Simulation summary

[r2SCAN] magnesium tungsten oxide (Mg2WO5) (#63): bulk elastic modulus = 133 GPa
[r2SCAN+rVV10] intermetallic CsBaBi (#216): magnetization M = 0.0 μB per atom